| formula | symmetry | case | method | remark | result |
|---|---|---|---|---|---|
| alpha-quartz SiO$_2$ | P3$_2$21, No. 154 | Ge dopant on a Si site next to F in an interstitial position, charge -1 | r2SCAN | such values missed their lab check | initial-state O 1s BE shift vs. pristine bulk (one atom at 1.9 Å from the defect center, lower-valued of 2 distinct environments there) -1.56 eV; initial-state O 1s core-level binding energy shift relative to the pristine crystal for an atom 1.9 Å from the defect center (higher value of 2 inequivalent site types at that distance) -1.41 eV; initial-state O 1s core-level binding energy shift relative to the pristine crystal for an atom 2.0 Å from the defect center -1.22 eV; initial-state Si 2p core-level binding energy shift relative to the pristine crystal for an atom 2.7 Å from the defect center -1.00 eV; initial-state O 1s core-level binding energy shift relative to the pristine crystal for an atom 2.7 Å from the defect center -1.73 eV; initial-state Si 2p core-level binding energy shift relative to the pristine crystal for an atom 2.9 Å from the defect center -1.11 eV |
| monoclinic ZrO$_2$ | - | C dopant on an O site next to a C dopant on an O site, charge -2, on the O site with 4 Zr at 2.15 to 2.27 Å and the O site with 3 Zr at 2.05 to 2.16 Å | r2SCAN | such values missed their lab check | initial-state O 1s BE shift vs. pristine bulk (one atom at 3.4 Å from the defect center, lower-valued of 2 distinct environments there) -0.34 eV; initial-state O 1s core-level binding energy shift relative to the pristine crystal for an atom 3.4 Å from the defect center (higher value of 2 inequivalent site types at that distance) -0.22 eV; initial-state O 1s core-level binding energy shift relative to the pristine crystal for an atom 3.6 Å from the defect center -0.34 eV; initial-state O 1s core-level binding energy shift relative to the pristine crystal for an atom 4.6 Å from the defect center -0.49 eV; initial-state O 1s core-level binding energy shift relative to the pristine crystal for an atom 5.2 Å from the defect center -0.65 eV; initial-state O 1s core-level binding energy shift relative to the pristine crystal for an atom 5.3 Å from the defect center -0.55 eV |